Lu₂AlNbO₇ [Cm], neutral niobium self-interstitial (Nbᵢ), 33-atom cell, μi = μi(pure element); r2SCAN; formation energy 4.03 eV
Sr3Si5 [P31m]; MS-B86bl; D(E) averaged from about 0.4 eV below to about 0.4 eV above EF 0.294 states/eV per atom
PtAu₈Ag₆ [R3̄], neutral missing gold atom (VAu) (next to 6 Ag and 7 Au), 30-atom cell, μi = μi(pure element); vdW-DF2 (remark: doubtful: it includes the strain energy of another functional's geometry); formation energy -0.97 eV
LaO₂ [P1̄]; rMS-RPBEl (remark: doubtful: it includes the strain energy of another functional's geometry); formation energy per atom -2.71 eV atom⁻¹